DFT results

| compound | symmetry | case | experiment | functional | remark | result |
|---|---|---|---|---|---|---|
| TiHfCN | P4/mmm, no. 123 | +1.5% biaxial strain in the (001) plane | - | DFT (PBE) | - | lattice constant a 3.185 Å; lattice constant c 4.475 Å; density 9.233 g/cm³; mean distance to the nearest neighbour 2.237 Å; shortest distance from Ti to its first shell of neighbours 2.237 Å; longest distance from Ti to its first shell of neighbours 2.252 Å |
| Si$_2$CO$_6$ | C222, no. 21 | - | - | DFT (PBEsol) | - | lowest optical phonon at the zone centre (negative if imaginary) -145.5 cm⁻¹; mean electronic relative permittivity 2.588 |
| wurtzite SiC | - | started as wurtzite | - | DFT (PBE) | doubtful: it includes the strain energy of another functional's geometry | energy relative to the R3m structure 3.52 meV/atom |
| LaAu$_2$ | Imma, no. 74 | - | - | MACE-MPA-0 (machine-learned potential) | - | volume 24 Å³/atom |
| Sn$_3$PtS$_7$Se | R3m, no. 160 | -0.5% uniaxial strain along [0001] | - | HSE06@PBE | - | calculated smallest direct gap 1.436 eV |
| KYHf2O6 | Amm2 | - | - | DFT (LDA) | doubtful: it includes the strain energy of another functional's geometry | energy of formation -3.5 eV/atom |
| BaFe$_2$TiO$_6$ | R3, no. 146 | - | - | DFT (PBEsol) | - | volume 11 Å³/atom |
| WO$_3$ | P4/nmm, no. 129 | - | WO3 (P21/c): bulk modulus 27 GPa | DFT (r2SCAN) | - | bulk modulus 170 GPa |
| TaInPBr | - | two-dimensional (2D) nanosheet | - | HSE03 | doubtful: the step to a band edge, which was taken from another method's bands, may not hold here | work function 3.9 eV |
| HfS$_2$ | - | two-dimensional (2D) nanosheet, on the lattice of HfSe2 | - | DFT (PBE) | - | ionization energy 6.6 eV |
| LaYSc$_2$O$_6$ | I$\bar{4}$2m, no. 121 | - | - | DFT (PBEsol) | - | mean electron mass 0.97 m_e |
| WMoSeTe$_3$ | P3m1, no. 156 | -1% biaxial strain in the (0001) plane | - | GW (G0W0 from PBEsol) | - | calculated band gap 1.0 eV |